formula	space group	system	functional	result
GaZn$_2$EuSi	I4mm	-	r2SCAN	mean atomic volume 18.6 A^3/atom
AlTi$_2$Si	P4/mmm	-	r2SCAN	near-Fermi-level density of states (DOS, window half-width ≈ 0.2 eV) 0.579 states/eV per atom; average Fermi velocity 5.202 10⁵ m/s
SrNaAs	F$\bar{4}$3m	-	SCAN	computed minimum vertical band gap 1.922 eV
ZrMo3C4	I4/mmm	on the lattice of ZrTa3C4	LDA	near-Fermi-level density of states (DOS, window half-width ≈ 0.2 eV) 0.611 states/eV per atom